Crystal	Space group	System	Method	Density of states within about 0.2 eV of the Fermi level [states/eV per atom]
Sr3Zr3In2N2	P-4m2, #115	biaxially strained by +2.4% in the (001) plane	PBE	0.649